DFT results

Compound, Space group, Case, Method, Result
KInTe2, I4/mcm, -, r2SCAN+rVV10, elastic shear modulus 14 GPa; elastic modulus 34.5 GPa
NdScGe, I4/mmm, (001) face, r2SCAN+rVV10, WF 2.6 eV
BaSrMgWO6, F-43m, -, "r2SCAN with the gap of HSE06, with independent particles", highest principal refractive index n_max (532 nm) 2.12
AgCuHgSiSe4, I-4, -, r2SCAN, atomic volume 24 Å^3/atom